First-principles data

Calculations on a neutral H interstitial in NbO2 [I41/a] (24-atom cell, Nb-rich) with PET-OMat-S (machine-learned potential) yield an energy of formation of 0.71 eV. With r²SCAN, we obtain for a neutral O vacancy in TiSiN2O [Cc] (40-atom cell, from the pure elements) an energy of formation of 5.87 eV. Calculations on a neutral missing zinc atom (next to 4 S) in trigonal Mg3 S5 Se1 Zn3 [P3m1] (36-atom cell, μ<sub>i</sub> = μ<sub>i</sub>(pure element)) with r²SCAN yield an energy of formation of 4.66 eV. Calculations on a neutral missing selenium atom in rhombohedral ordered Cd<sub>0.5</sub>Hg<sub>0.5</sub>S<sub>0.5</sub>Se<sub>0.5</sub> [R3m] (28-atom cell, μ<sub>i</sub> = μ<sub>i</sub>(pure element)) with PET-MAD-S 1.6 (machine-learned potential) yield an energy of formation of 1.39 eV. Calculations on a neutral Ta vacancy in Ti2TaVSi4 [Pmm2] (32-atom cell, from the pure elements) with GGA-PBE yield an energy of formation of 1.58 eV. With GGA-PBEsol, we obtain for a neutral S vacancy in Zn2SSe [P-4m2] (32-atom cell, from the pure elements) an energy of formation of 3.76 eV. Calculations on a neutral missing gallium atom (next to 4 As) in orthorhombic Al1 As2 Ga2 Sb1 [Imm2] (30-atom cell, μ<sub>i</sub> = μ<sub>i</sub>(pure element)) with r²SCAN yield an energy of formation of 3.58 eV. Calculations on neutral antimony on the arsenic site (site 2 of 2) in orthorhombic ordered GaAs<sub>0.5</sub>Sb<sub>0.5</sub> [Pmm2] (24-atom cell, μ<sub>i</sub> = μ<sub>i</sub>(pure element)) with PBE+D3(BJ) (remark: doubtful: it includes the strain energy of another functional's geometry) yield an energy of formation of 0.28 eV.